r2SCAN gives Y substituting for Ba in rhombohedral BaTiO3 [R3m, rhombohedral] an Y–O nearest-neighbour bond length for charge +1 of 2.30 Å and a displacement of Y from the lattice site in charge state +1 of 0.51 Å.
binary-encounter-Bethe (BEB) theory on Hartree-Fock orbitals with an ωB97M-V threshold predicts that gaseous CoCl2(thf) (name: dichloro(tetrahydrofuran)cobalt) (remark: not checked against measurements) has a total ionization cross section at an incident electron energy of 70 eV of 19.3 Å², a total ionization cross section at an incident electron energy of 100 eV of 19.2 Å², a total ionization cross section at an incident electron energy of 200 eV of 15.7 Å², a total ionization cross section at an incident electron energy of 500 eV of 9.56 Å² and a total ionization cross section at an incident electron energy of 1000 eV of 5.90 Å².
harmonic transition-state theory on r²SCAN+rVV10//rev-vdW-DF2 predicts that the reaction Mo(N(CH3)2)4* → Mo(N(CH3)2)3* + N(CH3)2* on Mo(321) precovered with 10.8 O per nm² (1.67 nm² cell) (remark: the same calculation in rev-vdW-DF2 missed its lab check on clean surfaces' barriers; the layer rearranges into a higher form than its reference, and a lower one may exist; the barrier may be far too high, as the path may not begin at the reactant's lowest pose; may be too fast, as any rise to the separated fragments isn't counted) has a log10 of the forward rate coefficient in s⁻¹ at 200 °C of 6.4, a log10 of the forward rate coefficient in s⁻¹ at 300 °C of 7.5 and a log10 of the forward rate coefficient in s⁻¹ at 400 °C of 8.3.
r²SCAN+rVV10 gives the band of the Si-H stretch of SiH2 bonded to C and Ge (2 modes per cell) at the reacting site after the step SiH3CH3(g) → SiH2CH3* + H* (at two bonded surface atoms (bare Ge and bare Ge)) on otherwise hydrogen-terminated Si(110) surface (supercell cross-section 1.3 nm²) (remark: the product may have lower forms) a mean length of the bonds involved in the stretch of 1.485 Å and a k∥ (Cartesian, interatomic, along the bond) of 16.5 eV/Å².
r²SCAN-D4//ωB97X-D3(BJ) predicts that the gas-phase insertion reaction of SiF2 with Sn(CH3)4 giving Sn(SiF2CH3)(CH3)3 has an enthalpy of reaction at 298 K of -194.5 kJ/mol.
r²SCAN+rVV10 gives the reaction O(surface) + 2 HF(g) → 2 F(surface) + H2O(g) on F-modified m-ZrO2(001) with 7.5 nm⁻² bridge-bonded F, after 2:1 F-for-O substitution of 3.7 O nm⁻² (1.07 nm^2 surface supercell) (remark: not checked against measurements) an average reaction energy from zero to this coverage of -1.75 eV and a mean energy change of the reaction on going from 2.8 nm⁻² to this coverage of -1.66 eV.
rev-vdW-DF2 on r²SCAN+rVV10 geometries gives the reaction Si-Si + HCl → Si-Cl + H-Si of one molecule with one Si-Si bond in non-crystalline SiOₓ of composition x = 1.5 (Si44O66 cell) (arithmetic mean across 3 typical bonds) (remark: the same calculation in r2SCAN+rVV10 missed its lab check on reaction energies; the glass is a bond-switching model; many such bonds gave no path) an overall reaction energy from the free gas molecule and guest-free glass to the product (negative if downhill) of -0.06 eV.
r2SCAN gives La on Hf's site next to N on O's site in HfZrO4 [Pc] (polar orthorhombic phase, Hf and Zr in alternate (001) planes, charge +2, on the O site with 2 Hf at 2.12 to 2.24 Å and 2 Zr at 2.15 to 2.26 Å, atom: Hf with 7 O at 1.96 to 2.80 Å and 1 N at 2.13 Å, 2.1 Å from the defect) a Hf Bader charge q (ground state) of 2.56 e and a change in Hf Bader charge relative to the perfect crystal of -0.10 e.
r²SCAN+rVV10 predicts that the reaction Ti(NMe2)4 → Ti(NMe2)3* + NMe2* (dissociative adsorption) on bare p(2×2) reconstruction of Ge(100), dimers buckled (periodic surface cell, 1.28 nm²) (remark: the saddle covers only a later part of the step) has a d(Ti–Ge) at the TS (bond formed) of 2.75 Å, a d(N–Ge) at the TS (bond formed) of 1.94 Å, a d(Ti–N) at the TS (bond cleaved) of 2.89 Å and a lower-bound estimate of the transition structure's imaginary frequency of 39 cm-1.
rev-vdW-DF2 predicts that the reaction CH3CH2I* → CH3CHI* + H* on Ru(0001) precovered with 3.1 Me-amd per nm² (1.59 nm² cell, Me-amd: N,N'-dimethylacetamidinate) (remark: this method missed its lab check on clean surfaces' barriers; the barrier may be too high, as the path starts above the reactants' lowest state; the clean surface's cell may differ in width; the clean surface's value is doubtful; further bonds break past the saddle) has a change in transition-state energy from the clean surface, with both energies relative to the gas of 2.44 eV.
PBEsol ΔSCF on r²SCAN+rVV10 geometries gives a surface In atom (bonded to 3 P, and to O of the adsorbate; 2.5 Å below the adsorbate-free surface's top heavy atom) beside intact adsorbed O2 on bare InP(110) surface (0.68 nm⁻² coverage) (remark: its lab check passed, but had no case like this; a bond of the surface opens) a XPS chemical shift of In 3d5/2 from the substrate component of 0.13 eV.
r2SCAN predicts that polar orthorhombic (Pca21) HfO2 with Mg on 3.12% of the cation sites and compensating vacancies on 1.56% of the O sites (film orientation (001), biaxial strain +2%, one Hf31MgO63 SQS, switching path: uniform, via Pbcm, oxygen through the cation planes) (remark: not checked against measurements) has a ΔEsw (switching barrier) of 182.3 meV per formula unit, an energy offset of the reversed-polarization state from the starting state, without dopant migration of 0.0 meV per formula unit and a Ps along c (ΔP/2) of 71.8 μC/cm².